Computed values

Within DFT-LDA, Sn3Ge2 (Cm) (+3.6% shear strain between [100] and [010]) is found to have a near-Fermi-level density of states (DOS, window half-width ≈ 0.2 eV) of 0.431 states/eV per atom.

ordered Cd0.6Zn0.4Te0.8Se0.2 (Cm) (at 6 GPa) was studied in PET-OMat-S (machine-learned potential), where its mean atomic volume equals 28.6 Å³ per atom.

OsO2F4 (P6_1) (+1.5% biaxial strain in the (0001) plane) was studied in r2SCAN+rVV10+SOC (remark: doubtful), where its electron band mass equals 6.37 m0.

Within GW (G0W0@HSE06), C6H10O3 (P3_2) (at 6 GPa) is found to have a theoretical direct band gap of 8.191 eV.

PdAuAl2 (C2/m) was studied in TM, where its mean atomic volume equals 15.7 Å³ per atom.

Within r2SCAN+rVV10, ZrS2 (zirconium disulfide) (P6_3mc) (+1% biaxial strain in the (0001) plane, other dimensions held) is found to have a direction-averaged hole mass m_h (harmonic mean) of 0.869 m0, a strain energy per atom of 2.288 meV atom⁻¹ and a mean in-plane stress (negative in compression) of 1.637 GPa.

Within DD-r2SCANH, C14H16Cl2N2O6 (P-1) is found to have a theoretical direct band gap of 4.155 eV.

AuSn2Bi (R-3m) was studied in BLYP, where its mean atomic volume equals 31.9 Å³ per atom.

Li5Fe2Cr5O12 (C2) was studied in PBE+U, where its theoretical lowest unoccupied minus highest occupied band energy on the Brillouin-zone sampling grid (can exceed the band gap, 0 if smaller than 0.1 eV) equals 1.73 eV.

Ca3In2O5Se (P4/mmm) was studied in r2SCAN meta-GGA (remark: without LO-TO splitting), where its ω_max(Γ) equals 699 cm-1.

MgLa2O4 (Cmce) was studied in SCAN, where its mean atomic volume equals 13.6 Å³ per atom.

Within SG4, CaCu2O3 (Pmmn) (+3% uniaxial strain along [100], other dimensions held) is found to have a near-Fermi-level density of states (DOS, window half-width ≈ 0.4 eV) of 0.300 states/eV per atom, a strain energy per atom of 6.425 meV atom⁻¹ and a uniaxial normal stress (compression negative) of 5.797 GPa.